Simulation summary

With our DFT code (r²SCAN), we obtain for ZnTe:P (N_P = 10^19.3 cm⁻³, T_growth = 1000 °C, anion share = 0.3) (remark: in holes, at the solubility limit) a log10 of the doping limit in cm⁻³ of 20.36.

Calculations on 4H-SiC:Al ([Al] = 10^18.34 cm⁻³, growth temperature 1500 °C, anion share 1) with HSE06 defect energies in mass action (remark: in holes, at the solubility limit) yield a log10 of the doping limit in cm⁻³ of 18.08.

Calculations on WS2:Nb (N_Nb = 10^20.55 cm⁻³, T_growth = 1100 °C, anion share = 0.85) with our DFT code (r²SCAN) (remark: in holes, at the solubility limit) yield a log10 of the doping limit in cm⁻³ of 20.87.

With VASP (PBEsol), we obtain for GaAs, doped with 10^18.1 cm⁻³ Be, grown at 675 °C with anion share 0.8 (remark: in holes, at the solubility limit) a log10 of the doping limit in cm⁻³ of 20.62.